* YSc6InN8 [Pmm2], biaxially strained by +0.75% in the (001) plane: DFT (PBE) electron band mass 0.28 m_e
* MgY2Te4 [P-6m2]: DFT (LDA) electron band mass 0.91 m_e